DFT results

Calculations on interstitial Si in monoclinic GeP (C2/m) with the study of a defect (r²SCAN+rVV10, against HSE06's band edges) yield a ΔE_f of the defect at midgap under optimal growth conditions for its formation of 2.13 eV and an interstitial E_f at E_F = E_g/2 (elemental chemical potential) of 1.70 eV.
Calculations on interstitial Cu (Cu(i)) in ordered Hf0.5Ti0.5O2 (P-1) with the study of a defect (r²SCAN, against HSE06's band edges) yield a ΔE_f of the defect at midgap under optimal growth conditions for its formation of 1.80 eV and an interstitial E_f at E_F = E_g/2 (elemental chemical potential) of 1.80 eV.
Calculations on interstitial Cd (Cd(i)) in RbNa2Bi (Pmmn) with the study of a defect (r²SCAN+rVV10, against HSE06's band edges) yield a ΔE_f of the defect at midgap under optimal growth conditions for its formation of 0.28 eV and an interstitial E_f at E_F = E_g/2 (elemental chemical potential) of 0.22 eV.
Calculations on Ga on Sn's site in DySnSbO6 (P312) with the study of a defect (r²SCAN, against HSE06's band edges, with one trapped carrier's self-interaction removed) yield a ΔE_f of the defect at midgap under optimal growth conditions for its formation of 0.65 eV.
With the study of a defect (r²SCAN, against HSE06's band edges, with one trapped carrier's self-interaction removed), we obtain for an As atom occupying a S lattice site (AsS) in Zn3BeS4 (R3m) a ΔE_f of the defect at midgap under optimal growth conditions for its formation of 0.57 eV.
Calculations on interstitial H (H(i)) in K2Te5 (C2/m) with the study of a defect (r²SCAN, against HSE06's band edges) yield a ΔE_f of the defect at midgap under optimal growth conditions for its formation of 1.47 eV.
With the study of a defect (r²SCAN+rVV10, against HSE06's band edges), we obtain for interstitial H (H(i)) in Bi2OS2 (P4/nmm) a ΔE_f of the defect at midgap under optimal growth conditions for its formation of 0.60 eV.
Calculations on an Yb atom occupying an In lattice site (YbIn) in tetragonal In2S3 with the study of a defect (r²SCAN, against HSE06's band edges) yield a ΔE_f of the defect at midgap under optimal growth conditions for its formation of 0.44 eV.
Calculations on interstitial H in half-Heusler ScAuSn (F-43m) with the study of a defect (r²SCAN, against HSE06's band edges) yield a ΔE_f of the defect at midgap under optimal growth conditions for its formation of 1.73 eV.
Calculations on an As atom occupying a Ge lattice site (AsGe) in Ba5Ge2N6 (C2/c) with the study of a defect (r²SCAN, against HSE06's band edges) yield a ΔE_f of the defect at midgap under optimal growth conditions for its formation of 1.49 eV and a defect formation energy E_f (most stable site, E_F at mid-gap, growth conditions favoring the defect) of 1.49 eV.
With the study of a defect (r²SCAN, against HSE06's band edges), we obtain for Cu on Cd's site in BeCdSi2As4 (I-4) a ΔE_f of the defect at midgap under optimal growth conditions for its formation of -0.22 eV.
Calculations on interstitial Ni (Ni(i)) in ordered Ba0.25Sr0.75TiO3 (I4mm) with the study of a defect (r²SCAN, against HSE06's band edges, with one trapped carrier's self-interaction removed) yield a ΔE_f of the defect at midgap under optimal growth conditions for its formation of 0.94 eV and an interstitial E_f at E_F = E_g/2 (elemental chemical potential) of 0.94 eV.
Calculations on interstitial Fe (Fe(i)) in CdIn4Sb4Se (R3m) with the study of a defect (r²SCAN+rVV10, against HSE06's band edges) yield a ΔE_f of the defect at midgap under optimal growth conditions for its formation of 2.12 eV and an interstitial E_f at E_F = E_g/2 (elemental chemical potential) of 2.12 eV.
Calculations on Fe on Si's site in Ag2CdSiSe3S (Cm) with the study of a defect (r²SCAN+rVV10, against HSE06's band edges) yield a ΔE_f of the defect at midgap under optimal growth conditions for its formation of 0.55 eV.
Calculations on interstitial Ni in Fe3Al2Si3 (P-1) with the study of a defect (r²SCAN, against HSE06's band edges) yield a ΔE_f of the defect at midgap under optimal growth conditions for its formation of 1.99 eV and an interstitial E_f at E_F = E_g/2 (elemental chemical potential) of 0.78 eV.
Calculations on a N atom occupying an O lattice site (NO) in Cu2MoO4 (Fddd) with the study of a defect (r²SCAN, against HSE06's band edges) yield a ΔE_f of the defect at midgap under optimal growth conditions for its formation of 2.37 eV.